amorphous oxide of Ga and Zn in the atomic ratio 1:5, O atom (bonded to 4 Zn; 3.14 Å from the defect) at an O vacancy (charge 0; the missing O was bonded to 1 Ga and 2 Zn; nearest metals Ga at 1.5 Å, Zn at 1.5 Å, Zn at 1.8 Å, Ga at 3.1 Å and Zn at 3.2 Å)
functional: HSE06 on r2SCAN geometries
remark: such values missed their lab check; a learned potential made the glass
¹⁷O quadrupolar coupling constant C_Q: -0.55 MHz

dissociation of adsorbed CH₃CH₂OH to adsorbed CH₃CHOH and H on Ir(111) with 3.1 preadsorbed acetylacetonate ligands per nm², 1.61 nm² cell, acac: acetylacetonate
functional: RPBE//rev-vdW-DF2
remark: the layer has a lower arrangement that the search missed; the search may have missed a lower arrangement of the layer; the reactant is unbound in this method, so this means little
E_a from the adsorbed reactant: 1.03 eV

TaN(100) (cubic, clean, distorted), surface Ta atom (bonded to 5 N, and to S of the adsorbate; 0.6 Å below the adsorbate-free surface's top heavy atom) beside intact adsorbed BuSH, adsorbed at an areal density of 0.65/nm²
functional: PBEsol ΔSCF on r2SCAN+rVV10 geometries
remark: its lab check passed, but had no case like this; the thin slab distorts; the surface is metastable, as it has a lower form; the slab is probably too thin, so it may be 0.4 eV off
tantalum 4f7/2 core-electron binding energy shift (ΔCEBE) from the same level in the substrate: -0.22 eV

molybdenum disilicide (No. 139), point defect K_Si
functional: r2SCAN
Bader charge on K: 0.45 e
K magnetic moment: 0 μ_B
relaxation volume: 12.8 Å3
d_min(K-Mo): 2.45 Å
d_min(K-Si): 2.70 Å